Simulation summary

## HfTa3C2 in P-3m1
r2SCAN results
formation energy per atom: -0.69 eV per atom

## NiHf23N12 in Pmm2
r2SCAN results
net magnetization: 0.00 μB per atom

## Y6VO12 in R-3
r2SCAN results
volumetric mass density: 5.17 g/cc
E_hull (compound itself excluded from the hull): 99 meV atom⁻¹
E_coh per atom: 6.83 eV per atom
density of states at the Fermi level: 0.45 per eV per atom

## SrCaSi3 in Cmcm, (131) surface
r2SCAN results
specific surface energy: 0.59 J/m²

## Ba2PtO3 in Immm
r2SCAN+rVV10 results
elongation of the equilibrium crystal habit: 1.12
Wulff shape flatness: 1.28
relative area of the most exposed facet family in the Wulff construction: 36 %
average surface energy of the equilibrium crystal shape: 0.88 J/m²
E_form (5 nm NP): -2.115 eV per atom
equilibrium crystal shape (ECS) sphericity Ψ: 0.878

## Cu8Ti15SbO40 in P1
r2SCAN results
bulk modulus B: 167 GPa

## Nb2CBi2 in R-3m
r2SCAN+D4 results
remark: with spin-orbit coupling
E_hull (compound itself excluded from the hull): 48 meV atom⁻¹

## Rb12Li5AuAl6H36 in R-3, NSP calculation
r2SCANh results
atomic volume: 14.8 Å³/atom

## Sc3Ga5O12 in Cm, (10-1) surface
r2SCAN results
specific surface energy: 0.98 J/m²

## Li2NiMnTi2O8 in C2/m, neutral O vacancy (V(O)), O-rich regime
r2SCAN+U results
formation energy: 3.12 eV

## Ti3InC in Cmcm, (010) surface
r2SCAN results
electron work function: 4.20 eV

## LaZr15O32 in P1
PBE0 results
formation energy per atom: -3.53 eV per atom